Relaxed structures from a DFT study of interstitial O near the interface of SiO2 on the polar faces of 4H-SiC

They can include metastable forms and reference structures, such as a clean host or a free molecule. Learned potentials proposed many of the starting structures, and made any amorphous part.

A periodic cell (C91H8O64Si120, charge -2), relaxed in HSE06:
283
Lattice="11.0972 0 0 -0.4268 11.089 0 -0.8096 0.6209 25.9901" pbc="T T T"
C 4.062 4.637 0.506
C 3.171 7.63 0.633
C 7.969 1.052 0.736
C 4.939 1.637 0.652
C 0.973 5.305 0.727
C 6.158 6.867 0.705
C 8.277 9.035 0.708
C 10.854 0.117 0.776
C 1.891 2.386 0.765
C 10.018 3.058 0.798
C 7.037 3.895 0.781
C 9.187 6.073 0.812
C 0.186 8.295 0.808
C 5.309 9.822 0.787
C 2.322 10.566 0.767
Si 3.632 2.901 1.243
Si 2.755 5.856 1.18
Si 5.739 5.133 1.3
Si 4.88 8.091 1.341
Si 7.038 10.332 1.282
Si 1.464 0.667 1.393
Si 6.602 2.18 1.359
Si 0.612 3.584 1.396
Si 8.741 4.325 1.401
Si -0.222 6.59 1.444
Si 7.857 7.326 1.358
Si 1.899 8.824 1.354
Si 9.986 9.504 1.388
Si 4.04 11.047 1.372
Si 9.637 1.37 1.508
C 2.757 5.849 3.122
C 6.601 2.157 3.236
C 3.628 2.903 3.16
C 5.733 5.117 3.192
C 7.882 7.325 3.232
C 4.885 8.078 3.216
C 1.912 8.811 3.233
C 7.042 10.319 3.191
C 4.043 11.041 3.242
C 1.476 0.673 3.262
C 9.609 1.393 3.334
C 0.627 3.614 3.263
C 8.742 4.363 3.264
C -0.214 6.578 3.289
C 10.006 9.526 3.26
Si 5.317 3.393 3.848
Si 2.35 4.132 3.826
Si 4.455 6.348 3.828
Si 6.599 8.578 3.843
Si 6.179 0.434 3.869
Si 3.194 1.184 3.863
Si 0.219 1.901 3.928
Si 8.306 2.638 3.897
Si 10.453 4.85 3.897
Si 7.444 5.602 3.859
Si 1.504 7.078 3.858
Si 9.588 7.809 3.895
Si 3.614 9.312 3.872
Si 0.626 10.031 3.888
Si 8.733 10.755 3.907
C 6.181 0.423 5.748
C 5.324 3.388 5.736
C 2.356 4.134 5.723
C 7.451 5.605 5.737
C 4.463 6.353 5.72
C 1.503 7.08 5.742
C 6.6 8.573 5.731
C 3.196 1.179 5.752
C 0.213 1.903 5.789
C 8.307 2.638 5.763
C 10.454 4.857 5.762
C 9.594 7.812 5.765
C 3.617 9.31 5.754
C 0.631 10.035 5.77
C 8.734 10.76 5.775
Si 1.495 0.674 6.407
Si 9.59 1.401 6.392
Si 6.597 2.144 6.383
Si 3.624 2.901 6.388
Si 0.653 3.636 6.381
Si 8.738 4.37 6.372
Si 5.739 5.12 6.363
Si 2.774 5.852 6.387
Si -0.206 6.585 6.378
Si 7.875 7.335 6.372
Si 4.896 8.076 6.379
Si 1.918 8.804 6.398
Si 10.02 9.535 6.406
Si 7.027 10.284 6.406
Si 4.049 11.031 6.396
C 9.593 1.398 8.247
C 6.593 2.136 8.248
C 0.662 3.639 8.24
C 8.743 4.369 8.228
C 5.738 5.126 8.229
C -0.2 6.59 8.241
C 7.876 7.343 8.235
C 1.498 0.677 8.278
C 3.625 2.896 8.269
C 2.774 5.853 8.27
C 4.901 8.077 8.261
C 1.92 8.805 8.274
C 10.024 9.539 8.272
C 7.029 10.288 8.281
C 4.051 11.027 8.274
Si 10.053 3.122 8.84
Si 7.007 3.872 8.831
Si 9.174 6.119 8.835
Si 7.888 0.926 8.926
Si 4.89 1.658 8.938
Si 1.922 2.409 8.923
Si 4.049 4.618 8.918
Si 1.067 5.356 8.912
Si 6.178 6.843 8.896
Si 3.205 7.577 8.923
Si 0.209 8.31 8.915
Si 8.312 9.057 8.923
Si 5.327 9.798 8.939
Si 2.351 10.531 8.924
Si -0.645 11.267 8.908
C 10.072 3.114 10.675
C 6.994 3.869 10.66
C 9.175 6.12 10.672
C 7.895 0.939 10.813
C 4.881 1.657 10.833
C 1.919 2.418 10.811
C 4.054 4.62 10.81
C 1.072 5.352 10.803
C 6.182 6.845 10.778
C 3.214 7.58 10.815
C 0.207 8.303 10.789
C 8.311 9.057 10.803
C 5.334 9.801 10.83
C 2.356 10.532 10.795
C -0.64 11.27 10.769
Si 8.743 4.348 11.125
Si 1.492 0.676 11.403
Si 9.629 1.436 11.424
Si 6.601 2.185 11.428
Si 0.614 3.632 11.448
Si 5.791 5.107 11.389
Si 2.782 5.856 11.449
Si -0.243 6.565 11.402
Si 7.902 7.307 11.402
Si 1.912 8.812 11.424
Si 10.023 9.559 11.446
Si 3.612 2.906 11.491
Si 4.925 8.08 11.475
Si 7.045 10.302 11.484
Si 4.052 11.017 11.519
C 8.733 4.275 12.838
C 1.519 0.677 13.248
C 9.703 1.489 13.274
C 6.559 2.253 13.271
C 5.823 5.114 13.261
C 2.804 5.875 13.344
C -0.269 6.516 13.283
C 7.922 7.259 13.281
C 1.906 8.807 13.287
C 10.016 9.577 13.293
C 3.578 2.94 13.437
C 0.592 3.642 13.384
C 4.946 8.076 13.409
C 7.038 10.286 13.351
C 4.076 11.013 13.417
Si 10.18 4.755 13.836
Si 7.667 5.397 13.794
Si 9.625 7.824 13.829
Si 0.257 1.878 13.923
Si 5.343 3.44 13.905
Si 4.572 6.325 13.911
Si 1.431 7.083 13.872
Si 0.612 10.048 13.866
Si 3.201 1.147 13.953
Si 8.333 2.698 13.974
Si 2.256 4.21 14.011
Si 6.708 8.547 13.956
Si 3.591 9.266 14.019
Si 6.359 0.564 14.116
Si 8.616 11.008 14.11
O 7.983 1.193 14.917
C 8.735 4.372 15.145
H 1.283 7.148 15.321
O 9.579 7.825 15.473
O 0.731 10.213 15.515
O 2.925 1.101 15.585
O 0.382 1.641 15.603
O 5.48 3.623 15.556
O 1.994 4.502 15.636
O 4.78 6.164 15.55
O 7.049 8.552 15.593
O 3.35 8.942 15.644
O 8.933 10.4 15.632
O 5.735 0.449 15.651
Si 8.57 8.922 16.116
Si 1.51 0.567 16.178
H 8.744 4.478 16.228
Si 5.165 4.897 16.488
H 10.166 1.638 16.939
Si 2.391 5.149 17.065
O 2.442 6.762 17.097
Si 3.075 8.26 17.087
Si 6.072 0.755 17.174
O 3.86 4.566 17.395
O 7.207 1.862 17.466
O 6.237 5.242 17.652
O 8.786 8.851 17.7
O 9.855 1.515 17.845
O 4.513 8.198 17.821
O 1.181 11.507 17.796
O 4.724 1.369 17.864
O 6.051 10.424 17.874
O 2.072 9.108 18.047
O 1.486 4.616 18.307
Si 8.492 2.143 18.38
O 8.668 3.75 18.596
Si 5.561 9.093 18.64
O 8.887 6.442 18.78
Si 1.458 10.334 18.896
Si 8.365 7.965 18.955
O 6.759 8.1 19.078
Si 4.448 2.208 19.207
Si 5.787 5.029 19.227
O 2.885 2.593 19.325
O 5.363 3.491 19.442
Si 8.596 5.048 19.546
Si 1.812 3.738 19.632
O 0.056 10.02 19.643
H 4.752 5.957 19.674
O 8.164 1.42 19.799
O 4.851 9.6 19.994
O 2.481 10.661 20.145
O 0.431 3.077 20.163
O 7.107 5.211 20.155
O 9.041 8.579 20.282
O 4.868 1.216 20.411
Si 4.018 10.776 20.686
O 9.655 4.856 20.753
Si 10.089 9.681 20.801
O 2.385 4.659 20.872
Si 8.664 1.136 21.285
Si -0.582 3.61 21.313
O 9.25 10.96 21.331
O 9.522 2.432 21.765
O 1.04 6.691 21.774
O -0.227 9.019 22.065
O 7.339 0.9 22.215
Si 1.626 5.233 22.18
O 4.493 10.645 22.241
O 0.379 4.214 22.499
Si 0.194 7.644 22.765
Si 5.604 11.506 23.06
O 9.968 6.811 23.231
O 2.52 5.475 23.511
O 5.217 1.56 23.837
O 1.151 7.926 24.047
O 8.835 4.467 24.124
O 4.132 3.703 24.24
O 9.769 2.043 24.347
O 5.064 6.004 24.313
O 3.934 8.195 24.282
O 6.675 8.252 24.297
O 2.378 10.124 24.348
O 6.153 10.65 24.307
O 2.626 1.591 24.381
O 8.705 10.391 24.356
O 0 11.254 24.352
Si 9.592 5.884 24.49
Si 3.675 5.174 24.611
Si 4.084 2.205 24.76
Si 5.315 7.522 24.832
Si 2.44 8.571 24.778
Si 7.311 9.681 24.848
Si 1.499 11.331 24.921
Si 9.633 11.636 24.909
Si 8.802 3.13 25.07
O 7.451 2.151 25.349
O -0.096 5.676 25.305
O 8.551 6.765 25.37
H 0.998 3.014 25.662
H 6.258 4.503 25.678
H -0.642 8.872 25.704
H 4.47 10.454 25.685

A periodic cell (C91H8O64Si120, charge -2), relaxed in HSE06:
283
Lattice="11.0972 0 0 -0.4268 11.089 0 -0.8096 0.6209 25.9901" pbc="T T T"
C 4.061 4.627 0.507
C 4.936 1.627 0.65
C 3.17 7.619 0.635
C 7.966 1.041 0.735
C 0.971 5.293 0.729
C 6.156 6.856 0.708
C 8.273 9.024 0.708
C 10.853 0.104 0.777
C 1.888 2.374 0.765
C 10.016 3.045 0.799
C 7.034 3.883 0.782
C 9.185 6.06 0.812
C 0.183 8.282 0.81
C 5.307 9.81 0.785
C 2.319 10.553 0.768
Si 3.629 2.89 1.242
Si 2.753 5.845 1.181
Si 5.738 5.122 1.302
Si 4.878 8.08 1.342
Si 7.035 10.32 1.281
Si 1.461 0.654 1.393
Si 6.599 2.168 1.358
Si 0.609 3.572 1.396
Si 8.738 4.312 1.4
Si -0.225 6.577 1.445
Si 7.855 7.314 1.358
Si 1.895 8.811 1.355
Si 9.982 9.491 1.388
Si 4.037 11.036 1.37
Si 9.634 1.357 1.508
C 2.753 5.834 3.122
C 6.596 2.143 3.235
C 3.623 2.89 3.159
C 5.729 5.103 3.193
C 7.877 7.311 3.232
C 4.88 8.064 3.216
C 1.907 8.797 3.233
C 7.037 10.305 3.19
C 4.037 11.028 3.24
C 1.471 0.66 3.262
C 9.604 1.379 3.334
C 0.621 3.6 3.264
C 8.737 4.349 3.263
C -0.22 6.563 3.289
C 10.001 9.512 3.26
Si 5.312 3.378 3.847
Si 2.344 4.117 3.826
Si 4.45 6.333 3.828
Si 6.594 8.563 3.841
Si 6.173 0.42 3.867
Si 3.188 1.17 3.863
Si 0.213 1.887 3.927
Si 8.3 2.624 3.896
Si 10.447 4.835 3.898
Si 7.439 5.586 3.859
Si 1.499 7.063 3.857
Si 9.583 7.795 3.894
Si 3.609 9.299 3.871
Si 0.62 10.017 3.887
Si 8.728 10.741 3.906
C 6.173 0.406 5.747
C 5.315 3.371 5.734
C 2.346 4.115 5.724
C 7.444 5.586 5.737
C 4.456 6.334 5.719
C 1.496 7.063 5.739
C 6.593 8.556 5.728
C 3.187 1.163 5.752
C 0.203 1.887 5.788
C 8.3 2.623 5.763
C 10.446 4.84 5.764
C 9.588 7.798 5.764
C 3.61 9.294 5.752
C 0.623 10.02 5.768
C 8.726 10.744 5.774
Si 1.484 0.659 6.407
Si 9.581 1.385 6.39
Si 6.589 2.127 6.38
Si 3.615 2.883 6.389
Si 0.643 3.619 6.384
Si 8.73 4.352 6.377
Si 5.732 5.101 6.362
Si 2.765 5.834 6.384
Si -0.213 6.569 6.376
Si 7.867 7.318 6.366
Si 4.888 8.057 6.377
Si 1.91 8.788 6.391
Si 10.013 9.521 6.406
Si 7.017 10.267 6.403
Si 4.04 11.016 6.396
C 9.579 1.382 8.246
C 6.585 2.117 8.243
C 0.648 3.618 8.246
C 8.735 4.35 8.238
C 5.73 5.102 8.228
C -0.209 6.573 8.237
C 7.866 7.324 8.223
C 1.482 0.661 8.279
C 3.615 2.878 8.269
C 2.762 5.831 8.264
C 4.891 8.053 8.256
C 1.91 8.788 8.262
C 10.015 9.525 8.274
C 7.018 10.269 8.277
C 4.038 11.011 8.275
Si 6.995 3.847 8.835
Si 9.164 6.11 8.833
Si 7.876 0.907 8.921
Si 4.888 1.646 8.938
Si 1.914 2.391 8.925
Si 10.042 3.097 8.85
Si 4.038 4.6 8.917
Si 1.056 5.336 8.911
Si 6.173 6.82 8.893
Si 3.189 7.557 8.916
Si 0.205 8.292 8.908
Si 8.299 9.033 8.913
Si 5.313 9.774 8.933
Si 2.333 10.511 8.917
Si -0.662 11.257 8.909
C 10.055 3.083 10.697
C 6.988 3.833 10.668
C 9.162 6.117 10.668
C 7.881 0.91 10.807
C 4.884 1.648 10.834
C 1.911 2.399 10.817
C 4.043 4.6 10.807
C 1.054 5.328 10.8
C 6.178 6.813 10.766
C 3.189 7.554 10.794
C 0.206 8.285 10.78
C 8.3 9.031 10.787
C 5.311 9.771 10.818
C 2.326 10.513 10.783
C -0.667 11.265 10.783
Si 8.731 4.349 11.089
Si 1.474 0.661 11.405
Si 5.782 5.079 11.388
Si 2.766 5.835 11.445
Si -0.253 6.551 11.395
Si 7.876 7.297 11.438
Si 1.914 8.791 11.449
Si 10.019 9.528 11.392
Si 9.584 1.413 11.453
Si 6.607 2.144 11.468
Si 3.61 2.891 11.495
Si 0.605 3.611 11.453
Si 4.902 8.03 11.459
Si 7.027 10.267 11.457
Si 4.019 11.002 11.471
C 8.739 4.327 12.806
C 10.037 9.544 13.242
C 1.463 0.67 13.253
C 5.823 5.048 13.258
C 2.776 5.833 13.333
C -0.269 6.515 13.274
C 7.885 7.279 13.322
C 4.904 7.955 13.312
C 1.925 8.794 13.305
C 7.073 10.281 13.302
C 3.967 11.023 13.321
C 9.586 1.444 13.412
C 6.619 2.133 13.351
C 3.581 2.919 13.445
C 0.564 3.613 13.395
Si 8.325 2.857 13.843
Si 10.191 4.782 13.826
Si 7.642 5.448 13.78
Si 9.6 7.795 13.824
Si 3.156 1.143 13.92
Si 5.376 3.367 13.939
Si 4.551 6.266 13.876
Si 1.443 7.081 13.881
Si 0.648 10.013 13.867
Si 8.743 10.754 13.9
Si 0.217 1.861 13.974
Si 2.248 4.186 14.017
Si 6.509 8.646 14.134
Si 3.753 9.246 14.146
Si 5.675 11.328 14.086
O 5.283 9.72 14.924
C 8.718 4.385 15.112
H 1.264 7.053 15.327
O 4.748 6.152 15.529
O 9.717 7.948 15.456
O 0.647 10.219 15.515
O 8.777 10.492 15.536
O 6.065 0.943 15.574
O 2.952 1.02 15.563
O 0.424 1.662 15.644
O 5.503 3.639 15.573
O 2.002 4.465 15.646
O 7.187 8.398 15.678
O 3.087 8.818 15.654
Si 8.634 8.969 16.109
Si 1.529 0.538 16.184
H 8.704 4.426 16.198
Si 5.161 4.911 16.488
Si 6.186 0.919 17.143
H 10.374 1.78 17.05
Si 2.39 5.104 17.083
Si 3.007 8.222 17.129
O 2.418 6.708 17.185
O 3.872 4.548 17.409
O 7.402 1.929 17.465
O 6.244 5.271 17.641
O 8.941 8.98 17.686
O 6.039 10.518 17.74
O 4.848 1.55 17.83
O 4.491 8.262 17.782
O 1.237 11.483 17.796
O 10.012 1.61 17.932
O 2.018 9.046 18.131
O 1.477 4.543 18.307
Si 8.633 2.235 18.431
Si 5.586 9.173 18.515
O 8.774 3.849 18.603
O 8.965 6.556 18.778
Si 8.424 8.083 18.906
O 6.815 8.194 18.909
Si 1.482 10.333 18.932
Si 4.511 2.291 19.218
Si 5.834 5.111 19.23
O 2.933 2.603 19.363
O 5.386 3.591 19.523
Si 8.674 5.157 19.541
Si 1.832 3.728 19.66
H 4.817 6.065 19.665
O 0.085 10.103 19.714
O 8.242 1.503 19.826
O 4.953 9.676 19.913
O 7.175 5.308 20.126
O 2.549 10.679 20.134
O 0.458 3.076 20.222
O 9.008 8.707 20.274
O 4.943 1.25 20.374
Si 4.093 10.809 20.64
O 9.724 4.941 20.753
Si 10.091 9.753 20.84
O 2.396 4.693 20.872
Si 8.695 1.214 21.329
Si -0.558 3.673 21.341
O 9.289 11.046 21.397
O 9.515 2.532 21.811
O 1.055 6.733 21.777
O -0.258 9.033 22.091
O 7.359 0.961 22.233
Si 1.649 5.279 22.182
O 4.55 10.657 22.199
O 0.404 4.267 22.527
Si 0.184 7.659 22.774
Si 5.626 11.524 23.056
O 9.969 6.805 23.233
O 2.546 5.518 23.51
O 5.209 1.553 23.838
O 8.84 4.457 24.127
O 1.136 7.935 24.062
O 4.109 3.695 24.232
O 5.082 5.988 24.323
O 3.931 8.174 24.284
O 6.672 8.247 24.298
O 6.167 10.652 24.296
O 2.619 1.581 24.382
O 9.769 2.026 24.352
O 2.392 10.117 24.352
O 8.71 10.373 24.36
O 0.001 11.236 24.354
Si 9.595 5.875 24.491
Si 3.682 5.173 24.614
Si 4.075 2.199 24.758
Si 5.317 7.511 24.836
Si 2.44 8.563 24.782
Si 7.311 9.674 24.848
Si 1.501 11.317 24.921
Si 9.636 11.62 24.911
Si 8.802 3.118 25.07
O 7.448 2.143 25.348
O -0.095 5.667 25.307
O 8.55 6.754 25.37
H 0.995 3.003 25.662
H 6.256 4.492 25.679
H -0.645 8.858 25.706
H 4.469 10.443 25.683

A periodic cell (C91H8O64Si120, charge +1, net moment 1 μB), relaxed in HSE06:
283
Lattice="11.0972 0 0 -0.4268 11.089 0 -0.8096 0.6209 25.9901" pbc="T T T"
C 4.053 4.64 0.504
C 3.163 7.632 0.629
C 7.961 1.055 0.734
C 4.929 1.639 0.655
C 0.963 5.304 0.722
C 6.152 6.87 0.706
C 8.271 9.037 0.712
C 10.848 0.118 0.78
C 1.881 2.389 0.768
C 10.008 3.058 0.8
C 7.026 3.897 0.782
C 9.183 6.072 0.803
C 0.18 8.298 0.81
C 5.299 9.825 0.789
C 2.314 10.569 0.767
Si 3.622 2.906 1.236
Si 2.748 5.862 1.171
Si 5.729 5.138 1.293
Si 4.87 8.095 1.333
Si 1.893 8.829 1.347
Si 7.028 10.335 1.273
Si 1.455 0.669 1.388
Si 6.589 2.183 1.354
Si 0.599 3.585 1.392
Si 8.731 4.326 1.393
Si -0.229 6.597 1.441
Si 7.847 7.332 1.352
Si 9.976 9.508 1.385
Si 4.028 11.052 1.367
Si 9.629 1.372 1.506
C 2.747 5.851 3.123
C 6.592 2.158 3.239
C 3.618 2.906 3.164
C 5.724 5.119 3.194
C 7.874 7.327 3.233
C 4.874 8.081 3.217
C 1.903 8.814 3.235
C 7.032 10.322 3.193
C 4.032 11.044 3.246
C 1.467 0.676 3.267
C 9.6 1.396 3.339
C 0.617 3.617 3.267
C 8.732 4.366 3.264
C -0.223 6.58 3.29
C 9.998 9.529 3.265
Si 5.305 3.397 3.841
Si 2.338 4.136 3.82
Si 4.444 6.351 3.821
Si 6.587 8.582 3.833
Si 6.166 0.438 3.863
Si 3.182 1.189 3.859
Si 0.208 1.904 3.924
Si 8.295 2.642 3.889
Si 10.441 4.853 3.89
Si 7.432 5.604 3.852
Si 1.496 7.083 3.85
Si 9.577 7.814 3.889
Si 3.603 9.318 3.867
Si 0.616 10.036 3.883
Si 8.721 10.759 3.901
C 5.312 3.391 5.739
C 2.344 4.135 5.729
C 7.441 5.606 5.74
C 4.451 6.354 5.722
C 1.493 7.084 5.743
C 6.587 8.576 5.73
C 6.168 0.425 5.754
C 3.185 1.182 5.76
C 0.202 1.905 5.796
C 8.296 2.641 5.767
C 10.443 4.859 5.766
C 9.583 7.817 5.768
C 3.606 9.315 5.759
C 0.621 10.039 5.775
C 8.721 10.762 5.78
Si 1.484 0.676 6.405
Si 9.579 1.404 6.383
Si 6.586 2.146 6.373
Si 3.613 2.903 6.383
Si 0.641 3.638 6.377
Si 8.729 4.37 6.365
Si 5.729 5.121 6.353
Si 2.762 5.853 6.378
Si -0.214 6.588 6.366
Si 7.863 7.338 6.357
Si 4.884 8.076 6.368
Si 1.908 8.807 6.389
Si 10.011 9.541 6.398
Si 7.013 10.285 6.396
Si 4.037 11.035 6.394
C 8.733 4.372 8.238
C 5.726 5.129 8.232
C -0.211 6.596 8.239
C 7.859 7.35 8.229
C 1.482 0.682 8.293
C 9.577 1.402 8.252
C 6.582 2.14 8.251
C 3.614 2.902 8.278
C 0.646 3.64 8.252
C 2.757 5.856 8.271
C 4.884 8.077 8.262
C 1.907 8.81 8.277
C 10.011 9.549 8.279
C 7.011 10.291 8.286
C 4.035 11.034 8.292
Si 10.042 3.117 8.844
Si 6.995 3.873 8.822
Si 9.163 6.131 8.813
Si 7.876 0.928 8.912
Si 4.886 1.669 8.936
Si 1.913 2.413 8.922
Si 4.036 4.626 8.909
Si 1.054 5.357 8.907
Si 6.165 6.845 8.885
Si 3.189 7.576 8.916
Si 0.2 8.313 8.9
Si 8.299 9.059 8.904
Si 5.308 9.791 8.93
Si 2.334 10.53 8.925
Si -0.66 11.278 8.909
C 10.053 3.105 10.701
C 6.988 3.873 10.664
C 9.157 6.143 10.654
C 7.88 0.936 10.815
C 1.912 2.427 10.822
C 4.041 4.638 10.807
C 1.047 5.353 10.811
C 6.164 6.849 10.777
C 3.189 7.575 10.817
C 0.194 8.308 10.784
C 8.298 9.065 10.794
C 5.304 9.788 10.838
C 2.33 10.527 10.817
C -0.662 11.291 10.796
C 4.886 1.683 10.858
Si 8.732 4.379 11.077
Si 1.478 0.694 11.412
Si 6.619 2.197 11.431
Si 5.775 5.113 11.38
Si -0.268 6.575 11.383
Si 7.877 7.321 11.384
Si 1.894 8.794 11.433
Si 10.018 9.561 11.399
Si 7.017 10.296 11.444
Si 9.586 1.44 11.454
Si 3.602 2.941 11.487
Si 0.6 3.634 11.457
Si 2.755 5.857 11.456
Si 4.887 8.059 11.481
Si 4.028 11.033 11.475
C 8.755 4.368 12.796
C 1.498 0.698 13.264
C 6.684 2.256 13.339
C 5.839 5.082 13.255
C -0.318 6.529 13.27
C 7.892 7.296 13.273
C 1.837 8.731 13.301
C 10.037 9.578 13.266
C 7.014 10.298 13.327
C 9.584 1.463 13.422
C 3.582 3.03 13.426
C 0.559 3.631 13.402
C 2.763 5.872 13.357
C 4.912 7.98 13.415
C 4.103 11.297 13.363
Si 10.193 4.808 13.835
Si 7.649 5.46 13.783
Si 9.589 7.832 13.835
Si 6.269 0.564 13.949
Si 3.147 1.316 13.95
Si 8.382 2.924 13.858
Si 5.373 3.433 13.944
Si 4.557 6.234 13.933
Si 1.353 7.024 13.908
Si 0.655 10.058 13.893
Si 8.735 10.781 13.932
Si 0.22 1.876 14.002
Si 2.231 4.224 14.037
Si 6.64 8.541 13.972
Si 3.444 8.818 14.212
O 3.847 10.345 14.403
C 8.728 4.432 15.119
H 1.17 7.014 15.358
O 9.538 7.944 15.462
O 0.767 10.233 15.525
O 6.183 0.565 15.554
O 2.926 1.214 15.575
O 5.542 3.58 15.573
O 4.747 6.059 15.561
O 6.989 8.563 15.592
O 8.746 10.508 15.556
O 0.395 1.633 15.656
O 1.966 4.439 15.654
O 3.145 8.372 15.728
Si 8.489 9 16.125
Si 1.566 0.58 16.216
H 8.711 4.464 16.204
Si 5.153 4.821 16.536
Si 6.215 0.729 17.145
H 10.395 1.727 17.108
Si 2.346 4.938 17.154
Si 2.958 8.005 17.287
O 7.461 1.713 17.397
O 3.851 4.41 17.398
O 2.308 6.532 17.359
O 4.885 1.455 17.736
O 6.225 5.213 17.669
O 8.764 8.934 17.685
O 5.947 10.329 17.79
O 1.293 11.458 17.805
O 4.441 8.075 17.908
O 10.039 1.52 17.981
O 1.981 8.99 18.111
O 1.45 4.281 18.32
Si 8.628 2.132 18.42
O 8.725 3.759 18.493
Si 5.538 9.002 18.637
O 8.964 6.466 18.725
Si 8.392 7.972 18.927
Si 1.476 10.286 18.943
O 6.779 8.03 18.983
Si 4.576 2.154 19.17
Si 5.878 4.986 19.276
O 3.013 2.479 19.399
O 5.478 3.438 19.461
Si 8.713 5.045 19.48
Si 1.864 3.551 19.715
O 0.057 10.073 19.673
O 8.199 1.46 19.823
H 4.832 5.884 19.756
O 4.918 9.49 20.032
O 7.238 5.191 20.129
O 2.551 10.595 20.137
O 9.033 8.613 20.25
O 5.042 1.073 20.264
O 0.526 2.863 20.308
O 9.817 4.798 20.627
Si 4.089 10.702 20.673
Si 10.081 9.698 20.819
O 2.389 4.601 20.866
Si 8.665 1.153 21.325
Si -0.526 3.553 21.341
O 9.242 10.97 21.36
O 9.497 2.46 21.813
O 1.058 6.679 21.755
O -0.234 9 22.055
O 7.333 0.911 22.23
Si 1.64 5.222 22.169
O 4.503 10.647 22.239
O 0.393 4.215 22.523
Si 0.204 7.626 22.748
Si 5.604 11.506 23.074
O 9.977 6.791 23.213
O 2.537 5.481 23.495
O 5.205 1.552 23.844
O 1.153 7.918 24.035
O 8.823 4.471 24.13
O 4.138 3.703 24.245
O 5.073 6.002 24.321
O 3.935 8.197 24.282
O 6.682 8.247 24.303
O 2.376 10.127 24.349
O 6.148 10.648 24.322
O 2.612 1.599 24.386
O 9.764 2.042 24.357
O 8.702 10.388 24.361
O -0.007 11.249 24.353
Si 9.592 5.882 24.479
Si 3.679 5.176 24.6
Si 4.073 2.206 24.757
Si 5.315 7.523 24.826
Si 2.437 8.571 24.764
Si 7.31 9.679 24.846
Si 1.493 11.332 24.913
Si 9.629 11.634 24.907
Si 8.791 3.13 25.066
O -0.101 5.678 25.31
O 7.44 2.152 25.354
O 8.564 6.776 25.371
H 0.988 3.017 25.664
H 6.247 4.503 25.678
H -0.65 8.874 25.706
H 4.46 10.457 25.687
